{"formula": "rocksalt silver chloride", "case": "+1.6% axial strain in the [001] direction", "xc": "DFT-PBE", "E_strain [meV atom⁻¹]": 0.322, "longitudinal stress in uniaxial tension (+) or compression (−) [GPa]": 0.332}
{"formula": "AuAg12In3 intermetallic", "sg": "Pmmm, #47", "case": "-0.8% axial strain in the [010] direction", "xc": "PET-OMAD-S (machine-learned potential)", "E_strain [meV atom⁻¹]": 0.300, "longitudinal stress in uniaxial tension (+) or compression (−) [GPa]": -0.693}
{"formula": "tin germanide (SnGe)", "sg": "R-3m, #166", "case": "+3% biaxial strain parallel to (0001)", "xc": "GFN1-xTB (tight binding)", "E_strain [meV atom⁻¹]": 17.98, "avg. in-plane stress (+ = tension) [GPa]": 3.313}
{"formula": "Ga7InSe7S", "sg": "P3m1, #156", "case": "+2% axial strain in the [11-20] direction", "xc": "SevenNet-0+D3(BJ) (machine-learned potential)", "E_strain [meV atom⁻¹]": 2.091, "longitudinal stress in uniaxial tension (+) or compression (−) [GPa]": 1.310}
{"formula": "Sn3Bi2 intermetallic", "sg": "Pn-3m, #224", "case": "+3% axial strain in the [111] direction", "xc": "MACE-MPA-0 (machine-learned potential)", "E_strain [meV atom⁻¹]": -0.305, "longitudinal stress in uniaxial tension (+) or compression (−) [GPa]": -0.101}
{"formula": "potassium sodium aluminum telluride (KNaAl2Te4)", "sg": "I422, #97", "case": "-1.5% axial strain in the [001] direction", "xc": "DFT-r2SCAN", "E_strain [meV atom⁻¹]": 1.494, "longitudinal stress in uniaxial tension (+) or compression (−) [GPa]": -1.024}
{"formula": "disilicon dinitride oxide", "sg": "Cmc21, #36", "case": "-1% biaxial strain parallel to (001)", "xc": "DFT (LDA)", "E_strain [meV atom⁻¹]": 2.406, "avg. in-plane stress (+ = tension) [GPa]": -3.124}
{"formula": "Ga8P3As3Sb2", "sg": "Pm", "case": "+3.6% shear strain between [001] and [010]", "xc": "DFT-r2SCAN", "E_strain [meV atom⁻¹]": 3.448, "shear component of the stress tensor [GPa]": 1.326}